Simulation summary

| Crystal | Space group | System | Theory | Result |
|---|---|---|---|---|
| triclinic Zn$_4$SiGe$_3$N$_8$ | P1 | -2.4% uniaxial strain along [010] | PET-OMAD-S (machine-learned potential) | total energy per atom referenced to zero strain 3.742 meV atom⁻¹; uniaxial stress (+ tensile, − compressive) -4.262 GPa |
| orthorhombic Hf$_2$CoNi$_3$Si$_4$ | C222 | -2% uniaxial strain along [100] | MACE-MPA-0 (machine-learned potential) | total energy per atom referenced to zero strain 3.754 meV atom⁻¹; uniaxial stress (+ tensile, − compressive) -4.544 GPa |
| orthorhombic W$_3$MoSi$_8$ | Cmmm | -0.5% biaxial strain in the (100) plane | PBE | total energy per atom referenced to zero strain 1.273 meV atom⁻¹; average in-plane stress (σ$_{xx}$ + σ$_{yy}$)/2 (tensile > 0) -2.862 GPa |
| monoclinic Cd$_2$V$_2$O$_7$ | C2/m | -1.2% biaxial strain in the (001) plane | PET-MAD-S 1.6 (machine-learned potential) | total energy per atom referenced to zero strain 1.052 meV atom⁻¹; average in-plane stress (σ$_{xx}$ + σ$_{yy}$)/2 (tensile > 0) -1.040 GPa |
| hexagonal SiO$_2$ | P6$_2$22 | -1.5% uniaxial strain along [0001] | PET-MAD-S 1.6 (machine-learned potential) | total energy per atom referenced to zero strain 0.890 meV atom⁻¹; uniaxial stress (+ tensile, − compressive) -1.395 GPa |
| orthorhombic TaNbP$_2$ | Imm2 | -0.5% uniaxial strain along [010] | MACE-MPA-0 (machine-learned potential) | total energy per atom referenced to zero strain 0.372 meV atom⁻¹; uniaxial stress (+ tensile, − compressive) -1.544 GPa |
| tetragonal YBi$_2$O$_4$Cl | P4/mmm | +2.25% uniaxial strain along [001] | PBE | total energy per atom referenced to zero strain 1.580 meV atom⁻¹; uniaxial stress (+ tensile, − compressive) 1.532 GPa |
| SnO | - | two-dimensional crystal, +4% uniaxial strain along a shortest lattice vector | PBE | total energy per atom referenced to zero strain -0.704 meV atom⁻¹; uniaxial stress (tension positive) -0.143 N/m |
| monoclinic GeSi$_2$O$_6$ | C2 | -1.2% biaxial strain in the (001) plane | SevenNet-l3i5 (machine-learned potential) | total energy per atom referenced to zero strain 0.940 meV atom⁻¹; average in-plane stress (σ$_{xx}$ + σ$_{yy}$)/2 (tensile > 0) -0.929 GPa |
| trigonal IrRh$_2$ | P-3m1 | -0.8% biaxial strain in the (0001) plane | PET-MAD-S 1.6 (machine-learned potential) | total energy per atom referenced to zero strain 3.333 meV atom⁻¹; average in-plane stress (σ$_{xx}$ + σ$_{yy}$)/2 (tensile > 0) -4.899 GPa |
| monoclinic NaLiIr$_2$O$_4$ | P2/m | -1.2% biaxial strain in the (010) plane | SevenNet-0 (machine-learned potential) | total energy per atom referenced to zero strain 1.169 meV atom⁻¹; average in-plane stress (σ$_{xx}$ + σ$_{yy}$)/2 (tensile > 0) -1.338 GPa |
| tetragonal LaBiAl$_2$O$_6$ | I-42m | +2.4% biaxial strain in the (001) plane | MACE-MPA-0 (machine-learned potential) | total energy per atom referenced to zero strain 10.32 meV atom⁻¹; average in-plane stress (σ$_{xx}$ + σ$_{yy}$)/2 (tensile > 0) 5.914 GPa |